Simulation summary

| Compound | Space group | System | Method | Remark | Surface energy [J/m2] |
|---|---|---|---|---|---|
| γ''-Ni3Nb | I4/mmm | (100) surface, film 5.5 angstroms in thickness | r²SCAN | doubtful: it includes the strain energy of another functional's geometry | 2.82 |
| Al3 Sn1 | I4/mmm | (100) surface, film 4.3 angstroms in thickness | GGA-PBE | doubtful: it includes the strain energy of another functional's geometry | 0.53 |
| MoRu3 | P63/mmc | (0001) surface, 10.7 Å film | MACE-MPA-0 (machine-learned potential) | - | 2.51 |
| tetragonal SrTiO3 | I4/mcm | (100) surface, 5.5 Å film | GGA-PBEsol | - | 0.97 |
| Cd2SeTe | P4/nmm | (100) surface, 4.2 Å film | r²SCAN | - | 0.30 |
| Co2 Fe1 | Cmcm | (001) surface, film 8.1 angstroms in thickness | vdW-DF-cx | doubtful: it includes the strain energy of another functional's geometry | 2.81 |
| CoP2 | P21/c | (010) surface, 5.5 Å film | PW91 | doubtful: it includes the strain energy of another functional's geometry | 1.58 |
| Al3 Ga2 In1 Sb6 | P31m | (10-10) surface, film 13.3 angstroms in thickness | GGA-PBE | - | 0.42 |
| Ge1 Si1 Ti1 | F222 | (110) surface, film 8.5 angstroms in thickness | r²SCAN | doubtful: it includes the strain energy of another functional's geometry | 1.93 |
| Co2 Ni1 Pt3 | C2/m | (100) surface, film 19.6 angstroms in thickness | GGA-PBEsol | - | 2.09 |
| Al5 Ga1 N6 | P31m | (10-10) surface, film 9.4 angstroms in thickness | DFT-LDA | doubtful: it includes the strain energy of another functional's geometry | 2.72 |
| Bi2 Ca1 | Cmcm | (001) surface, film 11.3 angstroms in thickness | r2SCAN+rVV10 | doubtful: it includes the strain energy of another functional's geometry | 0.71 |
| MoSi2-type FeAl2 | I4/mmm | (101) surface, 14.0 Å film | GGA-PBE | doubtful: it includes the strain energy of another functional's geometry | 2.32 |
| Ga1 Li2 P1 Te1 | P4/mmm | (110) surface, film 5.0 angstroms in thickness | GGA-PBEsol | - | 0.39 |
| mohite (Cu2SnS3) | - | (010) surface, film 11.3 angstroms in thickness | r²SCAN | doubtful: it includes the strain energy of another functional's geometry | 0.51 |
| In2 N5 Sc2 Y1 | Immm | (010) surface, film 4.7 angstroms in thickness | SevenNet-0 (machine-learned potential) | - | 0.88 |